Calculated properties

r²SCAN with HSE06 band edges predicts that a V(S) center in RuPS (P21/c, monoclinic) has a number of unpaired spins in charge state +2 of 0.00, a number of unpaired spins in charge state +1 of 1, a number of unpaired spins in charge state -1 of 1 and a number of unpaired spins in charge state -2 of 0.00.
r²SCAN with HSE06 band edges gives a V(F) center in Zr2CaF10 (C2/c, monoclinic) (at (0, 0.32, 0.25) on a 4e lattice site) a number of unpaired spins in charge state +1 of 0.00, a number of unpaired spins in charge state 0 of 1 and a number of unpaired spins in charge state -1 of 0.00.